Formula & Space group & Method & Result \\
\hline
MgTiSnO2(AsO4)2 & P-1 & r2SCAN+rVV10, averaged at 300 K & average hole effective mass 18.87 m0 \\
Al$_{2}$N$_{4}$SiZn & I-4 & r²SCAN & volume per atom 10.3 Å^3/atom \\